{"compound": "(0001) slab of Al0.67Sc0.33N in the wurtzite structure between the IrO2 faces of shorted SrIrO3(001) electrodes", "system": "8 cation planes thick, ordered alloy with zigzag chains of the rarer cation, cubic perovskite SrIrO3 strained to fit the film, single domain, polarity named as it started, at the interface that the polarization points away from", "method": "r²SCAN+rVV10", "remark": "not checked against measurements; the electrode is strained by up to 5.1%; the film didn't stay uniform, so its phase and any polarization are only the starting ones; an electrode reconstructed; an interface reacted; the film reconstructed here", "areal density of N-N bonds [per nm²]": 1.2, "shortest length of N-N bonds [Å]": 1.32, "mean length of N-N bonds [Å]": 1.32}